Simulation summary

compound & symmetry & system & functional & DFT-MD volume of the crystalline solid at 673 K [A^3/atom] \\
\hline
Be$_{5}$CO$_{5}$ & Imm2 & temperature: 673, phases: crystal & r²SCAN & 7.09 \\